First-principles data

ZnCd3S4 (space group R3m) was studied in PET-MAD-S 1.6+D3(BJ) (machine-learned potential), where its Tr(κL)/3 at 300 K equals 6.020 W/m-K, its basal-plane (⊥ c) lattice thermal conductivity at T = 300 K equals 6.467 W/m-K and its average κL at 300 K (isotopically pure) equals 6.213 W/m-K.
Within LAK, Ni2Pt2GeSi (space group P4mm) is found to have a calculated energy band gap of 0.0 eV.